First-principles data

With r2SCAN meta-GGA, we obtain for substitutional Cr in diamond-cubic germanium (Fd3̄m) (net spin 2 μB at charge 0 and 3 μB at charge -1) (remark: may be a broken-symmetry spin state; such values missed their lab check) a PL FWHM (0 K, hole capture, initial charge -1) of 0.08 eV. Calculations on the reaction Zn(py)* + 2 F* → Zn vacancy + ZnF2(py)(g) (py = pyridine) at a top Zn atom (originally bonded to 4 F and 1 O) on fluorinated wurtzite ZnO(10-10), with 11.9 F per nm² (1.34 nm² cell) with r2SCAN+rVV10 (remark: not checked against measurements; a state may be metastable; the surface is metastable, as it has a lower form) yield a ΔE_des of the etch product of 2.94 eV. With r2SCAN meta-GGA, we obtain for Ga+Ta co-substituted HfO₂ with the tetragonal P42/nmc structure (cation-site fractions: 12.5% Ga, 12.5% Ta) (stress-free, one quasi-random Hf24Ga4Ta4O64 cell) (remark: the same calculation in r2SCAN+rVV10 missed its lab check; the tetragonal cell is distorted, and is tetragonal only on average; the cell is held, and may deform if free; functionals disagree widely) a mean static relative permittivity at constant strain of 40.0, a minimum principal value of the static relative permittivity tensor at fixed strain of 17.5, an intermediate principal value of the clamped static dielectric tensor of 45.8 and a largest principal static εr at constant strain of 56.6. Calculations on a freestanding (110)-oriented tetragonal ZrO₂ (P42/nmc) thin film with a thickness of 6 cation layers (indexed on a 3.6 × 3.6 × 5.2 Å cell, with 1 NH3 taken up on each face per 26 Å² cell) with r2SCAN+rVV10 (remark: the same calculation in HSE06 missed its lab check; it may have no barrier to the lower form; sensitive to the arrangement of H; only metastable; the k-mesh can miss a band edge) yield an ionisation energy from the bulk band edge (face with the higher vacuum level) of 6.72 eV and an ionisation energy from the bulk band edge (face with the lower vacuum level) of 6.67 eV. Calculations on an O atom (bonded to 3 Ga and 1 Zn; 3.69 Å from the defect) at interstitial H (charge -1; as H on metal; nearest metals Zn at 1.6 Å, Zn at 1.7 Å, In at 3.2 Å, In at 3.4 Å and Zn at 3.4 Å) in amorphous InGaZnO4 of low density (5.53 g/cm³) with LAK on r2SCAN geometries (remark: such values missed their lab check; a learned potential made the glass; usually not the lowest form at this charge) yield an electric quadrupole coupling constant C_Q of the O-17 nucleus of 3.62 MHz. Calculations on the elementary step SiH₃SiH₂SiH₂* + * → SiH₃SiH₂* + SiH₂* on Si-terminated NiSi₂(111) with RPBE//rev-vdW-DF2 (remark: not checked against measurements) yield a reaction energy for separately adsorbed reactants and products of -0.17 eV. Calculations on the gas-phase reaction AlCl2(NiPr2) → AlCl2(NHiPr) + propene with transition-state theory on PBE0-D3(BJ) (remark: not checked against measurements) yield a log10 k∞ (s⁻¹) at 200 °C of -17.8, a log10 k∞ (s⁻¹) at 300 °C of -12.3 and a log10 k∞ (s⁻¹) at 400 °C of -8.5. With a collision-limit estimate on r2SCAN-D4//PBE0-D3(BJ) with Lindemann falloff, we obtain for the gas-phase reaction cyclo[C(CH3)CH2CH2CH2CH] → cyclo[C(CH3)CH2CH2CHCH] + H (remark: not checked against measurements) a log10(k_max / s⁻¹) at 300 °C in 100 Pa N₂, with k_max an upper bound on the rate constant of -12.5. Calculations on the reaction N(g) → N(surface) on clean Al(111) surface after uptake of 4.8 N atoms/nm² (0.83 nm² cell) with rev-vdW-DF2//r2SCAN+rVV10 (remark: r2SCAN+rVV10 missed its lab check; a rebuilt layer, which a real surface needn't reach) yield an average reaction energy from zero to this coverage of -6.75 eV. With r2SCAN+rVV10, we obtain for a ferroelectric o-phase (Pca21) ZrO₂ (001) layer between two grounded Cu (111) contacts (8 cation planes thick, fcc Cu strained to fit the film, abrupt single-domain model, polarization counted from cubic fluorite) (remark: this method missed its lab check; includes any change in the interface's bonding) an electron barrier with polarization pointing away from the electrode minus that with it pointing toward the electrode of -0.33 eV, an electron barrier for polarization away from the electrode minus that for polarization toward it, with the difference scaled to a thick film of -0.29 eV and an effective charge-screening length l_eff of -0.023 Å. Calculations on thermal atomic layer deposition of Mo on Mo(110) from MoO₂I₂ and SiH₄, with MoO₂I₂ dosed first (doses: 10 Pa for 2 s then 100 Pa for 10 s, with 5 s purges) with a mean-field microkinetic model on rev-vdW-DF2 (worse than guessing on published processes) (remark: this model missed its lab check; saturation is unsure, as dense layers rebuild the surface; no growth of Mo, with solid Si favoured; that may be false, as this functional puts deposition too far uphill) yield a net Mo atom uptake per ALD cycle at 100 °C of 0.00 atoms/nm², a net Mo atom uptake per ALD cycle at 200 °C of 0.00 atoms/nm², a net Mo atom uptake per ALD cycle at 300 °C of 0.00 atoms/nm² and a net Mo atom uptake per ALD cycle at 400 °C of 0.00 atoms/nm². Calculations on the gas-phase abstraction CuI + H → Cu + HI with PW6B95-D3(BJ)//ωB97X-D3(BJ) (remark: the same calculation in ωB97M-V missed its lab check on activation energies; the saddle lies below the separated products) yield an enthalpy of activation at 298 K (doublet pathway, from separated reactants) of -54.8 kJ mol⁻¹. With r2SCAN meta-GGA, we obtain for Hf₀.₅Zr₀.₅O₂ (polar orthorhombic Pca2₁) doped with Al on 6.25% of the cation sublattice and charge-balanced by vacancies on 1.56% of O sites (stress-free, one quasi-random Hf15Zr15Al2O63 cell, single domain, axis 1 the long one and 3 along the polarization as counted from fluorite) (remark: not checked against measurements) a second-order elastic constant C11 of 308 GPa, a second-order elastic constant C22 of 389 GPa, a second-order elastic constant C33 of 397 GPa, a second-order elastic constant C23 of 132 GPa, a second-order elastic constant C13 of 92 GPa and a second-order elastic constant C12 of 121 GPa. Calculations on the reaction B-C + NH3 → B-NH2 + H-C of one molecule with one B-C bond in SiBCN glass (H atomic fraction 8%, model stoichiometry Si₂₈B₂₄N₅₄C₈H₁₀) (at one 1.62 Å bond picked as typical, with the attacked B bonded to 2 N and 1 C, and the leaving C to 3 B and 1 Si at angles of 104°, 113° and 133° to the bond) with r2SCAN+rVV10 (remark: not checked against measurements; the glass is a bond-switching model; other bonds change too; this glass's gap and easiest reactions may be those of defects) yield a pre-reaction complex (PRC) formation energy from the free gas molecule and the empty glass host of -0.89 eV. With r2SCAN meta-GGA, we obtain for hydrogen interstitial defect in a-In-Ga-O, In/Ga = 1/1 (180-atom sample no. 6, Fermi level at the conduction band minimum, against ½H2) (remark: a learned potential made the glass; not checked against measurements; includes a lasting rearrangement of the glass) a formation energy at the energetically preferred site for a hydroxyl beside a pair of trapped electrons, net charge -1 of 0.59 eV. Calculations on atomic N adsorbed on bare C54-TiSi2(001) (coverage 0.64 per nm²) with optB88-vdW (remark: not checked against measurements; may include a relaxation of the slab itself; the thin slab distorts; the surface is metastable, as it has a lower form) yield a ΔE_ads (negative means binding) of -6.85 eV and an Ead referenced to 0.5 N₂ of -1.75 eV.